Calculated properties

Calculations on ScIn3GaN5 [R3m, #160] with AM05 yield a theoretical E_g (direct) of 0.525 eV. Calculations on Nb3Ir2NiZnAl2 [Amm2, #38] with r²SCAN yield an electron mean free path (EMFP) at 300 K of 4.299 nm. Calculations on Mg2CdZnTe4 [P-4m2, #115] (+1% biaxial strain in the (110) plane) with LDA+U yield a static ε_r of 10. With r²SCAN, we obtain for Zn2SnSe4 [P-42m, #111] a hole conductivity effective mass (directional harmonic mean) of 0.330 m_e. With PET-OMat-S (machine-learned potential), we obtain for Ga5P2As3 [I-4m2, #119] (on the lattice of In5P2As3) a minimum optical phonon frequency ω_min at the Γ point (imaginary modes negative) of 53.82 cm^-1. Calculations on Ni5AuAg2 [Fmm2, #42] with AM05 (remark: doubtful: it includes the strain energy of another functional's geometry) yield a formation energy referenced to the Pmm2 phases of Au3Ag and Ni3Ag of 8.663 meV per atom. Calculations on In4P2AsSb [P3m1, #156] (-3% biaxial strain in the (0001) plane) with GFN1-xTB (tight binding) yield a minimum optical phonon frequency ω_min at the Γ point (imaginary modes negative) of -25.68 cm^-1. With r²SCAN, we obtain for KPbF3 [Pmmn, #59] an E_f of -2.7 eV/atom. With r2SCAN+D3(BJ), we obtain for MgS2O6 [R3, #146] a calculated density of 2.490 g/cm3, a nearest-neighbor distance averaged over all atoms of 1.532 Å, a unit-cell parameter a of 5.081 Å and an average Mg-site bond length (6 nearest neighbors) of 2.122 Å. Calculations on NiRh5 [P-6m2, #187] with r²SCAN yield a cell volume per atom of 13 A^3/atom. With PBEsol, we obtain for CaO2 [Cmcm, #63] (+1.5% biaxial strain in the (001) plane) a strain energy E_s of 2.389 meV per atom and a mean in-plane stress (negative in compression) of 2.142 GPa. With PET-OMat-S (machine-learned potential), we obtain for ZrRu2N3 [P4/mmm, #123] a minimum optical phonon frequency ω_min at the Γ point (imaginary modes negative) of -438.0 cm^-1. Calculations on Ga4SeS3 [Cm] with rVV10 yield a m_e* of 0.14 m_e. Calculations on Ta2Mn [I4/mmm, #139] with HSE06 (remark: without LO-TO splitting) yield a highest-frequency Γ mode without LO–TO splitting of 281 cm^-1. With HISS, we obtain for NbWCN [Amm2, #38] a theoretical energy gap of 0.0 eV. With HSE06, we obtain for Cd2ZrO4 [Imma, #74] (on the lattice of Mg2ZrO4) a theoretical energy gap of 3.6 eV. With PBEsol, we obtain for Ta6C5 [C2/m, #12] (-2% biaxial strain in the (001) plane) (remark: without LO-TO splitting) a highest-frequency Γ mode without LO–TO splitting of 738 cm^-1. With PBEsol, we obtain for AgAl3As2Te2 [P-4m2, #115] (+1.6% biaxial strain in the (100) plane, other dimensions held) (remark: doubtful) a relative permittivity ε_r (electronic contribution, averaged over directions) of 9.759 and a directionally averaged long-wavelength refractive index of 3.124. Calculations on TaB4 [P63/mmc, #194] with RPA@r2SCAN yield an E_f of -0.2 eV/atom. With HSE06, we obtain for In4N2PAs [R3m, #160] a cell volume per atom of 21 A^3/atom. With PET-MAD-S 1.6 (machine-learned potential), we obtain for KLaGeF6 [P3, #143] a cell volume per atom of 16 A^3/atom. With HSE06, we obtain for GaAlPSb [Pmc21, #26] (on the lattice of GaAlAsSb) a theoretical E_g (direct) of 0.804 eV. Calculations on Pb2Zn2SSe3 [Pm, #6] with PBEsol yield a cell volume per atom of 23 A^3/atom. With r²SCAN, we obtain for LiZrBi [P4/nmm, #129] (remark: without LO-TO splitting) a highest-frequency Γ mode without LO–TO splitting of 286 cm^-1. With r2SCAN+D3(BJ), we obtain for TeAsI [P63mc] an E_f of -0.2 eV/atom. With PBEsol, we obtain for ZrLiAg [P4/nmm, #129] a cell volume per atom of 18 A^3/atom. With r²SCAN, we obtain for TaGa2 [P4/mmm, #123] a calculated density of 8.720 g/cm3, a nearest-neighbor distance averaged over all atoms of 2.728 Å, a unit-cell parameter a of 4.716 Å, a unit-cell edge length c of 2.744 Å and an average Ga-site bond length (15 nearest neighbors) of 3.422 Å. With r²SCAN, we obtain for Mg2Bi3As [C2, #5] an E_f of -0.2 eV/atom. Calculations on MgRh2In [Fm-3m] with HSE12 yield a N(E) within ~0.2 eV of E_F of 0.226 states/eV per atom and an avg. Fermi velocity v_F of 10.69 10⁵ m/s. With HSEsol, we obtain for ZnSnP2 [P-4m2, #115] (+2% biaxial strain in the (001) plane, other dimensions held) a theoretical energy gap of 1.1 eV. In experiments on ZnSnP2 (chalcopyrite, I-42d), the band gap is 1.45 eV (300 K, direct, undoped). Calculations on Nb2WAu2 [I4/mmm, #139] with MACE-MPA-0 (machine-learned potential) (remark: without LO-TO splitting) yield a highest-frequency Γ mode without LO–TO splitting of 171 cm^-1. Calculations on Hf3TiPd2 [P4mm, #99] with HSE06 (remark: without LO-TO splitting) yield a highest-frequency Γ mode without LO–TO splitting of 260 cm^-1.